Simulation summary

With scalar-relativistic Hartree-Fock, we obtain for an isolated pair of neutral Xe and Pb atoms (lowest electronic state found, relative to the separate atoms) (remark: not checked against measurements; lacks spin-orbit coupling, which matters here) an energy relative to the separated atoms at R = 3.25 Å of 0.192 eV. Calculations on P21/c-phase ZrO$_{2}$ with an uncompensated oxygen-vacancy concentration of 1.56% of oxygen sites (Zr$_{32}$O$_{63}$ supercell, zero stress) with r²SCAN+rVV10 yield an average Bader charge per Zr atom of 2.64 e and an average Bader charge per O atom of -1.34 e.